1. NaBaCoH6 in F-43m, +3.38% shear strain between [110] and [001]: vdW-DF2 energy difference ΔE with respect to the unstrained lattice 0.469 meV/atom, τ 0.340 GPa
2. Zr2TiPtS8 in P2/m, +3.6% uniaxial strain along [010]: r2SCAN+D3(BJ) energy difference ΔE with respect to the unstrained lattice 11.63 meV/atom, uniaxial stress (+ tensile, − compressive) 4.979 GPa
3. Ga4AlP5 in R3m, +1.6% biaxial strain in the (0001) plane: PET-OMAD-S+D3(BJ) (machine-learned potential) energy difference ΔE with respect to the unstrained lattice 5.695 meV/atom, ⟨σ∥⟩ (tension positive) 2.824 GPa
4. Cu2Ga2O5Se2Sr3 in I4/mmm, +1% uniaxial strain along [100]: r2SCAN energy difference ΔE with respect to the unstrained lattice 0.484 meV/atom, uniaxial stress (+ tensile, − compressive) 1.098 GPa
5. ordered Ta0.5Nb0.5Mo4 in P4/m, +0.5% biaxial strain in the (100) plane: CHGNet 0.3.0 (machine-learned potential) energy difference ΔE with respect to the unstrained lattice 0.473 meV/atom, ⟨σ∥⟩ (tension positive) 0.892 GPa
6. baddeleyite (O2Zr), +6.75% shear strain between [100] and [010]: rigid-ion Morse (force field) energy difference ΔE with respect to the unstrained lattice 28.70 meV/atom, τ 11.45 GPa
7. AlCaInSe4 in I-4, +2% biaxial strain in the (100) plane, other dimensions held: PBEsol energy difference ΔE with respect to the unstrained lattice 3.510 meV/atom, ⟨σ∥⟩ (tension positive) 1.028 GPa
8. Ag3Co4 in R-3m, -0.75% uniaxial strain along [11-20]: EAM (force field) energy difference ΔE with respect to the unstrained lattice 0.357 meV/atom, uniaxial stress (+ tensile, − compressive) -1.105 GPa
9. CHf2Se MAX phase, +2.4% biaxial strain in the (0001) plane: PET-MAD-S 1.6 (machine-learned potential) energy difference ΔE with respect to the unstrained lattice 17.73 meV/atom, ⟨σ∥⟩ (tension positive) 7.323 GPa
10. rock-salt CdTe, -1.5% biaxial strain in the (111) plane: PET-MAD-S 1.6 (machine-learned potential) energy difference ΔE with respect to the unstrained lattice 3.549 meV/atom, ⟨σ∥⟩ (tension positive) -1.355 GPa
11. MgMnNb6 in Pm-3, -1.6% uniaxial strain along [111]: PBEsol energy difference ΔE with respect to the unstrained lattice 1.335 meV/atom, uniaxial stress (+ tensile, − compressive) -1.596 GPa
12. rock-salt NY, -1% biaxial strain in the (111) plane: r2SCAN energy difference ΔE with respect to the unstrained lattice 3.607 meV/atom, ⟨σ∥⟩ (tension positive) -4.006 GPa